Simulation summary

According to revPBE, the (11-20) surface plane of ordered Mg0.25Hg0.25Zn0.5S [P3m1] (9.8 Å film) (remark: doubtful: it includes the strain energy of another functional's geometry) has a specific surface energy of 0.21 J/m^2.

At the PBE level, the (11-20) surface plane of rhombohedral molybdenum diboride (7.5 Å film) shows a specific surface energy of 3.04 J/m^2.

According to PBE+SOC, the (100) surface plane of tetragonal hafnium dihydride (5.2 Å film) has a specific surface energy of 1.84 J/m^2.

According to PET-MAD-S 1.6 (machine-learned potential), the (110) surface plane of AlSb (aluminum antimonide) (13.1 Å film) has a specific surface energy of 0.66 J/m^2.